First-principles data

Q: What does HSEsol give for YTiB4 [Pmmm] (1 + 1 superlattice)?
A: The calculated band gap is 0.00 eV.

Q: What does PBEsol give for NaAg2AlF6 [R-3]?
A: The electron effective mass is 0.50 m_e.